Computed values

- 3C-silicon carbide, substitutional Mn impurity at the C site, charge +1, 2 unpaired electrons, Mn relaxed off the site, like an interstitial beside a vacancy, no free-carrier scattering, 1e20 defects/cm³: PBEsol (partly with r²SCAN force constants) + T-matrix and Boltzmann transport (remark: the same calculation in r2SCAN missed its lab check on dopants that give free carriers; leaves out scattering by the defect's spin or reorientation; may not be converged in the phonon mesh; from a small supercell, whose images affect the defect strongly) lattice thermal conductivity κL at 300 K in the mass-only approximation for defect scattering 261 W/(m K)